First-principles data

We ran r²SCAN+rVV10 on K$_5$AgO$_2$Cl$_2$ (space group Cmmm) and found that its density of states effective mass for electrons is 0.60 mₑ, its effective density of states in the conduction band at room temperature is 1.2e+19 cm⁻³, its ΔE to next CB is 1.48 eV, its effective mass of holes is 2.8 mₑ, its hole density-of-states effective mass is 7.0 mₑ and its effective density of states for holes at room temperature is 4.7e+20 cm⁻³.
When Sc$_3$Ni$_6$Zn$_2$ (space group Im-3m) is calculated with r2SCAN meta-GGA, the density of states at the Fermi level is 0.47 per eV per atom.
When SrCaBi$_3$ (space group Pnna) is calculated with r²SCAN+rVV10 (remark: metallic, and in good metals electrons carry most of the heat), the ratio of bulk modulus to shear modulus is 2.00, the longitudinal wave speed c$_L$ is 3.00 km s⁻¹, the transverse sound velocity is 1.65 km s⁻¹, the Debye-averaged speed of sound is 1.84 km s⁻¹, the θ$_{Debye}$ is 170 K and the amorphous limit of the lattice thermal conductivity is 0.34 W/(m K).
We ran r²SCAN+rVV10 on C$_9$H$_8$ClCoN$_3$O$_3$ (space group Cc) and found that its G is 10.4 GPa, its Young modulus is 27.4 GPa, its Poisson's ratio ν is 0.32, its density is 1.84 g/cm^3, its hydrostatic bulk modulus is 16.5 GPa and its universal anisotropic index is 11.
When Ba$_3$Zn (space group Cmcm) is calculated with r²SCAN+rVV10, the plasma frequency is 1.73 eV, the rms electron group velocity at E$_F$ is 2.74 ×10⁵ m/s, the product of resistivity and mean free path is 49.1 ×10⁻¹⁶ Ω m², the smallest principal plasma frequency is 1.33 eV, the maximum plasma frequency is 2.01 eV and the resistivity–mean free path product along the best axis is 39.4 ×10⁻¹⁶ Ω m².
We ran r2SCAN meta-GGA on Ca$_3$Pt$_2$Sn$_7$ (space group Cmmm) and found that its plasma frequency is 4.47 eV, its rms electron group velocity at E$_F$ is 6.44 ×10⁵ m/s, its product of resistivity and mean free path is 17.2 ×10⁻¹⁶ Ω m², its smallest principal plasma frequency is 2.81 eV, its maximum plasma frequency is 5.12 eV and its resistivity–mean free path product along the best axis is 13.2 ×10⁻¹⁶ Ω m².
When TlIBr$_3$ (space group P-1) is calculated with r²SCAN+rVV10, the V$_{zz}$ at the Tl nucleus is 5.58 ×10²¹ V/m², the thallium electric field gradient (EFG) asymmetry parameter is 0.87, the V$_{zz}$ at the I nucleus is -129 ×10²¹ V/m², the iodine electric field gradient (EFG) asymmetry parameter is 0.59, the abs(C$_Q$) for I is 2153 MHz and the position of the highest-frequency peak in the iodine NQR spectrum is 610 MHz.
When Cs$_4$Hf$_3$Se$_{14}$ (space group C2/c) is calculated with r²SCAN+rVV10, the average atomic basin volume of cesium from Bader analysis is 38.1 Å³, the average atomic basin volume of hafnium from Bader analysis is 13.2 Å³ and the average atomic basin volume of selenium from Bader analysis is 33.5 Å³.
When CaLaRhAu (space group Amm2) is calculated with r2SCAN meta-GGA, the shortest Rh–Au bond length is 2.87 Å, the shortest La–Rh bond length is 2.97 Å and the shortest Ca–Au bond length is 3.00 Å.
When silver(I) telluride (space group P42$_1$2) is calculated with r²SCAN+rVV10, the ε$_1$ at 633 nm is 15 and the imaginary permittivity ε″ at 633 nm is 5.8.
When Rb$_5$AuO$_2$S (space group P4/mmm) is calculated with r²SCAN+rVV10, the CBM effective mass is 1.00 mₑ.
We ran r2SCAN meta-GGA on Fe2CuAl2 (space group R-3m) and found that its reflectivity for light of wavelength 450 nm is 49 %, its reflectivity for light of wavelength 550 nm is 56 %, its reflectivity for light of wavelength 633 nm is 53 % and its reflectivity for light of wavelength 650 nm is 54 %.
We ran r²SCAN+rVV10 on WMoTe2Se2 (space group P3m1) and found that its energy separation between the two highest valence bands is 0.68 eV.
We ran r²SCAN+rVV10 on VMo$_3$Se$_8$ (space group P-6m2) and found that its volume magnetization μ$_{0M}$ is 0.047 T and its Fermi-level spin polarization is -44 %.
We ran r2SCAN meta-GGA on Sr2AuAl (space group P21/m) and found that its 5d orbital population per Au atom (occupied states) is 9.8, its normalized first moment of the occupied Au 5d projected density of states about E$_F$ is -4.92 eV, its 3p orbital population per Al atom (occupied states) is 3.1 and its normalized first moment of the occupied Al 3p projected density of states about E$_F$ is -1.59 eV.
When NH$_4$Cu(HSeO$_3$)$_2$Cl (space group Pnma) is calculated with r²SCAN shifted to the HSE06 gap, the long-wavelength index of refraction is 1.73, the clamped-ion dielectric permittivity ε(∞) is 2.98, the refractive index at 589 nm is 1.75, the birefringence in the long-wavelength limit is 0.076, the birefringence (λ = 589 nm) is 0.090 and the Abbe number V$_d$ is 37.
When CoRh5Ga4 (space group P4/mmm) is calculated with r2SCAN meta-GGA, the formation energy from the elements is -0.58 eV/atom.
We ran r2SCAN meta-GGA on Li$_2$DyErS$_4$ (space group P2/m) and found that its 5d orbital population per Dy atom (occupied states) is 1.9, its 5d orbital population per Er atom (occupied states) is 1.8, its 3p orbital population per S atom (occupied states) is 4.9 and its band center ε_3p − E$_{VBM}$ of occupied S states is -1.81 eV.
We ran r2SCAN meta-GGA on MgNbRh$_2$ (space group Fm-3m) and found that its mean atoms-in-molecules (AIM) charge on Mg is 1.59 e, its mean atoms-in-molecules (AIM) charge on Nb is 1.27 e and its mean atoms-in-molecules (AIM) charge on Rh is -1.43 e.
We ran r²SCAN+U on V$_2$MoO$_6$ (space group P4$_2$/mnm) and found that its interband ε$_2$ at 3 eV is 3.2 and its interband ε$_2$ at 5 eV is 5.9.
When YMgIn (space group P-62m) is calculated with r2SCAN meta-GGA, the width of the energy range where the principal components of Re ε differ in sign is 0.00 eV and the interband ε$_2$ averaged over 800–2500 nm is 35.
We ran r2SCAN meta-GGA on CaScNi2Si4 (space group Amm2) and found that its plasma frequency is 4.74 eV, its rms electron group velocity at E$_F$ is 6.39 ×10⁵ m/s, its product of resistivity and mean free path is 14.4 ×10⁻¹⁶ Ω m², its smallest principal plasma frequency is 3.50 eV, its maximum plasma frequency is 5.51 eV and its resistivity–mean free path product along the best axis is 10.3 ×10⁻¹⁶ Ω m².
We ran r2SCAN meta-GGA on ScNiSn$_3$ (space group Cmmm) and found that its colour parameter L* is 79, its a* is 3, its CIELAB b* (+ yellow, − blue) is 2 and its metric chroma C*$_{ab}$ is 4.
We ran r2SCAN meta-GGA on Cu3Ga3SiSe8 (space group P-4) and found that its CBM effective mass is 0.16 mₑ.